compound, symmetry, case, theory, remark, result
LaZn3P3, P63/m, -, r²SCAN, has imaginary modes; without LO-TO splitting, highest optical phonon frequency at Γ 346 cm-1
Mo2CuSbO8, "C2/c, no. 15", electrons as charge carriers, r²SCAN with spin–orbit coupling, "The undoped crystal's own electrons and holes change the coefficient by 10 μV/K or more up to 10¹⁸ per cm³ at 600 K and up to 10²⁰ at 900 K, and the second set's often at heavier doping and lower temperature too. Those values hang on the gap, and on giving electrons and holes the same relaxation time. r2SCAN usually makes a gap too narrow. HSE06 gives these bands a gap of 1.51 eV", thermopower at 900 K for a doping level of 1e+18 cm⁻³ -385 μV K⁻¹; thermopower at 900 K for a doping level of 1e+19 cm⁻³ -409 μV K⁻¹; thermopower at 900 K for a doping level of 1e+20 cm⁻³ -381 μV K⁻¹; thermopower at 900 K for a doping level of 1e+21 cm⁻³ -197 μV K⁻¹
Cr2YSi2, "I4/mmm, no. 139", -, r²SCAN, -, phonon free energy F_ph(50 K) 44 meV per atom; phonon free energy F_ph(100 K) 42 meV per atom; phonon free energy F_ph(200 K) 30 meV per atom; phonon free energy F_ph(298 K) 8 meV per atom; phonon free energy F_ph(600 K) -99 meV per atom; phonon free energy F_ph(1000 K) -300 meV per atom
Mg2BaS3, "Immm, no. 71", -, r²SCAN, -, dimensionless Fröhlich coupling strength for electrons 2.02; electron-polaron binding energy E_b 72 meV; e⁻ polaron eff. mass 0.68 m₀; hole Fröhlich coupling constant 2.33; binding energy E_pol of a hole polaron 83 meV; effective mass of the hole polaron 0.95 m₀
Ag2SrGeSeS3, "P1, no. 1", positive charge carriers (holes), HSE06 with spin–orbit coupling, -, thermopower at 900 K for a doping level of 1e+18 cm⁻³ 533 μV K⁻¹; thermopower at 900 K for a doping level of 1e+19 cm⁻³ 336 μV K⁻¹; thermopower at 900 K for a doping level of 1e+20 cm⁻³ 156 μV K⁻¹
α-AlF3, "R-3c, no. 167", positive charge carriers (holes), PBEsol on HSE06 bands with spin–orbit coupling, "At their thermal speed the carriers would travel less than 0.5 nm between collisions, so transport in bands, which the calculation assumes, doesn't hold", total density-of-states effective mass at 300 K 8.0 m₀; effective density of states N_eff at 300 K 56 ×10¹⁹ per cm³; modeled Seebeck coefficient at a carrier concentration of 1 × 10¹⁸ cm⁻³ and 300 K 730 μV K⁻¹; highest model-predicted power factor (PF) at 300 K 4.8 μW/(cm K²); high-frequency dielectric constant 1.90; static dielectric constant ε_0 4.7
SnAlO3, "P-31m, no. 162", T/K = 600, r²SCAN, -, frequency ω at which the normalized cumulative κ_L reaches 50% 58 cm-1; frequency ω at which the normalized cumulative κ_L reaches 90% 222 cm-1
Cr4InMnSe8, "F-43m, no. 216", -, r²SCAN, without LO-TO splitting, highest optical phonon frequency at Γ 264 cm-1
InBi2Se4, "R-3m, no. 166", -, PBEsol with spin–orbit coupling, -, electrical resistivity at 300 K 270.0 μΩ·cm
GaTb3O6, "Cmc21, no. 36", -, r²SCAN, -, ν of the strongest IR band 317 cm-1; intensity of the strongest IR band 1496 km/mol; total infrared intensity 7213 km/mol; highest LO frequency of the IR-active modes 683 cm-1
TiSr3Ge2O9, "P-3m1, no. 164", T/K = 600, r²SCAN, -, median MFP of heat-carrying phonons 5.2 nm; median group speed of heat-conducting phonon modes 3.8 km s⁻¹; median τ_ph (heat carriers) 1.7 ps
ScErS3, "Pnma, no. 62", -, r²SCAN, -, ⟨ħω_LO⟩ 40 meV
WGd2O6, "P212121, no. 19", T/K = 300, r²SCAN, -, frequency ω at which the normalized cumulative κ_L reaches 50% 42 cm-1; frequency ω at which the normalized cumulative κ_L reaches 90% 103 cm-1
Na2SiO3, "Cmc21, no. 36", -, r²SCAN, -, second-order elastic constant C44 57.7 GPa; second-order elastic constant C55 39.7 GPa; second-order elastic constant C66 20.3 GPa
gamma''-Ni3Nb, -, -, r²SCAN, -, Nb root mean square displacement (1D RMSD) at 0 K 0.033 angstrom; Ni root mean square displacement (1D RMSD) at 0 K 0.040 angstrom
LiNO2·H2O, "P21/c, no. 14", -, HSE06, -, high-frequency dielectric constant 2.15; n 1.47; birefringence δ 0.193; reflectance R (hν < E_g) 0.036; α_el 4.52 Å³ per formula unit
Ag2AlF5, Immm, -, r²SCAN, without LO-TO splitting, highest optical phonon frequency at Γ 599 cm-1
Tl2Te3, C2/c, -, r²SCAN with spin–orbit coupling, "The undoped crystal's own electrons and holes change the coefficient by 10 μV/K or more up to 10¹⁸ per cm³ at 600 K and up to 10¹⁹ at 900 K, and the second set's often at heavier doping and lower temperature too. Those values, of which some even have their sign reversed, hang on the gap, and on giving electrons and holes the same relaxation time. r2SCAN usually makes a gap too narrow. HSE06 gives these bands a gap of 0.68 eV", "intrinsic Seebeck coefficient along the direction of highest electrical conductivity at 300 K -684 μV K⁻¹; intrinsic Seebeck coefficient along the direction of highest electrical conductivity at 600 K -393 μV K⁻¹; intrinsic Seebeck coefficient along the direction of highest electrical conductivity at 900 K -300 μV K⁻¹; Seebeck coeff. (intrinsic, 2nd most conductive direction, 300 K) -451 μV K⁻¹; Seebeck coeff. (intrinsic, 2nd most conductive direction, 600 K) -272 μV K⁻¹; Seebeck coeff. (intrinsic, 2nd most conductive direction, 900 K) -40 μV K⁻¹"
Gd2Ge2O7, P1, -, r²SCAN and HSE06, -, ν of the strongest IR band 677 cm-1; intensity of the strongest IR band 613 km/mol; total infrared intensity 7581 km/mol; highest LO frequency of the IR-active modes 866 cm-1
CH4CsN3, "Pnma, no. 62", inner-shell 1s electrons of N atoms, HSE06, -, binding energy relative to the valence band maximum 395.95 eV
PrBS3, "Pna21, no. 33", T/K = 300, r²SCAN, -, phonon frequency below which 50% of the heat is carried for a grain size of 100 nm 47 cm-1; phonon frequency below which 90% of the heat is carried for a grain size of 100 nm 122 cm-1
SrCuSF, P4/nmm, electrons, r²SCAN with spin–orbit coupling, -, thermopower at 600 K for a doping level of 1e+18 cm⁻³ -455 μV K⁻¹; thermopower at 600 K for a doping level of 1e+19 cm⁻³ -261 μV K⁻¹; thermopower at 600 K for a doping level of 1e+20 cm⁻³ -100 μV K⁻¹
Nd2CoS2O14Te2, "P-1, no. 2", -, r²SCAN+U, -, heat capacity per unit mass at constant volume and 298 K 0.418 kJ/(kg K)
hexagonal LaO3H3, "P63/m, no. 176", -, r²SCAN, -, heat capacity per unit mass at constant volume and 298 K 0.613 kJ/(kg K)